DFT results

crystal & space group & method & result \\
\hline
PdAsSe & No. 14 & r2SCAN & principal EFG component V$_{zz}$ at the As site 15.1 ×10²¹ V/m²; asymmetry parameter η of the As EFG tensor 0.22; size of the As NMR quadrupolar coupling C$_Q$ 114 MHz; highest nuclear quadrupole resonance frequency of arsenic 57.4 MHz; principal EFG component V$_{zz}$ at the Se site 15.4 ×10²¹ V/m²; asymmetry parameter η of the Se EFG tensor 0.48 \\
Zr4GaSn & P4/mcc & r2SCAN & principal EFG component V$_{zz}$ at the Zr site 5.76 ×10²¹ V/m²; asymmetry parameter η of the Zr EFG tensor 0.38; size of the Zr NMR quadrupolar coupling C$_Q$ 24.5 MHz; highest nuclear quadrupole resonance frequency of zirconium 7.16 MHz; principal EFG component V$_{zz}$ at the Ga site 7.33 ×10²¹ V/m²; asymmetry parameter η of the Ga EFG tensor 0.00 \\
KLaUS$_4$ & No. 74 & r2SCAN+rVV10 & principal EFG component V$_{zz}$ at the K site 0.44 ×10²¹ V/m²; asymmetry parameter η of the K EFG tensor 0.81; size of the K NMR quadrupolar coupling C$_Q$ 0.642 MHz; highest nuclear quadrupole resonance frequency of potassium 0.354 MHz; principal EFG component V$_{zz}$ at the La site -12.2 ×10²¹ V/m²; asymmetry parameter η of the La EFG tensor 0.32 \\
MnCo$_2$GaC & No. 123 & r2SCAN & principal EFG component V$_{zz}$ at the C site -0.65 ×10²¹ V/m²; asymmetry parameter η of the C EFG tensor 0.39 \\
PtGa$_8$O$_8$ & No. 225 & r2SCAN & principal EFG component V$_{zz}$ at the Pt site 0.00 ×10²¹ V/m²; principal EFG component V$_{zz}$ at the O site 4.32 ×10²¹ V/m²; asymmetry parameter η of the O EFG tensor 0.00; size of the O NMR quadrupolar coupling C$_Q$ 2.67 MHz; highest nuclear quadrupole resonance frequency of oxygen 0.802 MHz \\
Zr2Pd2AlBi & I-42d & r2SCAN & principal EFG component V$_{zz}$ at the Zr site -4.52 ×10²¹ V/m²; asymmetry parameter η of the Zr EFG tensor 0.98; size of the Zr NMR quadrupolar coupling C$_Q$ 19.2 MHz; highest nuclear quadrupole resonance frequency of zirconium 5.11 MHz; principal EFG component V$_{zz}$ at the Al site -0.26 ×10²¹ V/m²; asymmetry parameter η of the Al EFG tensor 0.00 \\
Sc$_4$Rh$_7$Ge$_6$ & No. 229 & r2SCAN & principal EFG component V$_{zz}$ at the Sc site 6.02 ×10²¹ V/m²; asymmetry parameter η of the Sc EFG tensor 0.00; size of the Sc NMR quadrupolar coupling C$_Q$ 32.0 MHz; highest nuclear quadrupole resonance frequency of scandium 6.86 MHz; principal EFG component V$_{zz}$ at the Ge site 0.76 ×10²¹ V/m²; asymmetry parameter η of the Ge EFG tensor 0.00 \\
Cr$_4$Ga$_2$CN & No. 164 & r2SCAN & principal EFG component V$_{zz}$ at the Ga site -12.5 ×10²¹ V/m²; asymmetry parameter η of the Ga EFG tensor 0.17; size of the Ga NMR quadrupolar coupling C$_Q$ 51.7 MHz; highest nuclear quadrupole resonance frequency of gallium 26.0 MHz; principal EFG component V$_{zz}$ at the C site 0.29 ×10²¹ V/m²; asymmetry parameter η of the C EFG tensor 0.23 \\
Fr$_2$Au$_2$S$_3$ & No. 15 & r2SCAN+rVV10 & principal EFG component V$_{zz}$ at the Fr site -7.48 ×10²¹ V/m²; asymmetry parameter η of the Fr EFG tensor 0.90 \\
CsUF5 & Imma & r2SCAN+U & principal EFG component V$_{zz}$ at the Cs site -6.12 ×10²¹ V/m²; asymmetry parameter η of the Cs EFG tensor 0.60; size of the Cs NMR quadrupolar coupling C$_Q$ 0.507 MHz; highest nuclear quadrupole resonance frequency of cesium 0.105 MHz \\
Cu$_3$SeS & No. 40 & r2SCAN & principal EFG component V$_{zz}$ at the Se site 10.2 ×10²¹ V/m²; asymmetry parameter η of the Se EFG tensor 0.68; principal EFG component V$_{zz}$ at the S site -4.93 ×10²¹ V/m²; asymmetry parameter η of the S EFG tensor 0.57; size of the S NMR quadrupolar coupling C$_Q$ 8.28 MHz; highest nuclear quadrupole resonance frequency of sulfur 4.36 MHz \\
YTi2In4 & I4/mmm & r2SCAN & principal EFG component V$_{zz}$ at the In site -10.7 ×10²¹ V/m²; asymmetry parameter η of the In EFG tensor 0.12; size of the In NMR quadrupolar coupling C$_Q$ 200 MHz; highest nuclear quadrupole resonance frequency of indium 33.3 MHz \\
ordered SrIn$_{0.5}$Al$_{0.5}$ & No. 38 & r2SCAN & principal EFG component V$_{zz}$ at the In site 12.5 ×10²¹ V/m²; asymmetry parameter η of the In EFG tensor 0.03; size of the In NMR quadrupolar coupling C$_Q$ 233 MHz; highest nuclear quadrupole resonance frequency of indium 38.9 MHz; principal EFG component V$_{zz}$ at the Al site 2.12 ×10²¹ V/m²; asymmetry parameter η of the Al EFG tensor 0.15 \\
LaRh2Al2 & P4/nmm & r2SCAN & principal EFG component V$_{zz}$ at the La site -0.59 ×10²¹ V/m²; asymmetry parameter η of the La EFG tensor 0.00; size of the La NMR quadrupolar coupling C$_Q$ 2.92 MHz; highest nuclear quadrupole resonance frequency of lanthanum 0.625 MHz \\
NbRh$_4$Zn$_3$ & No. 123 & r2SCAN & principal EFG component V$_{zz}$ at the Nb site -0.20 ×10²¹ V/m²; asymmetry parameter η of the Nb EFG tensor 0.00; size of the Nb NMR quadrupolar coupling C$_Q$ 1.55 MHz; highest nuclear quadrupole resonance frequency of niobium 0.259 MHz; principal EFG component V$_{zz}$ at the Rh site -3.85 ×10²¹ V/m²; asymmetry parameter η of the Rh EFG tensor 0.61 \\
C$_2$H$_{10}$N$_2$Nd$_2$O$_{16}$S$_4$ & No. 2 & r2SCAN+rVV10 & principal EFG component V$_{zz}$ at the N site 2.23 ×10²¹ V/m²; asymmetry parameter η of the N EFG tensor 0.27; size of the N NMR quadrupolar coupling C$_Q$ 1.10 MHz; highest nuclear quadrupole resonance frequency of nitrogen 0.901 MHz; principal EFG component V$_{zz}$ at the C site 3.79 ×10²¹ V/m²; asymmetry parameter η of the C EFG tensor 0.34 \\